According to r2SCAN+rVV10, C20H22N2O [No. 1] has a field gradient Vzz (O) of -14.0 ×10²¹ V/m², a field gradient's asymmetry (O) of 0.58, a quadrupole coupling size (O) of 8.64 MHz and a highest NQR line (O) of 2.45 MHz.
At the r2SCAN+U level, CaAg2CuF6 [P21/c] shows a field gradient Vzz (Ag) of 3.88 ×10²¹ V/m², a field gradient's asymmetry (Ag) of 0.81, a field gradient Vzz (Ca) of -1.63 ×10²¹ V/m², a field gradient's asymmetry (Ca) of 0.87, a quadrupole coupling size (Ca) of 1.61 MHz and a highest NQR line (Ca) of 0.316 MHz.
At the r²SCAN level, V3FeRu2 [P4/mmm] shows a field gradient Vzz (Fe) of 1.00 ×10²¹ V/m², a field gradient's asymmetry (Fe) of 0.00, a field gradient Vzz (Ru) of 1.14 ×10²¹ V/m², a field gradient's asymmetry (Ru) of 0.00, a quadrupole coupling size (Ru) of 12.7 MHz and a highest NQR line (Ru) of 3.82 MHz.
According to r²SCAN, PrPt3B [No. 99] has a field gradient Vzz (B) of -0.70 ×10²¹ V/m², a field gradient's asymmetry (B) of 0.00, a quadrupole coupling size (B) of 0.685 MHz and a highest NQR line (B) of 0.343 MHz.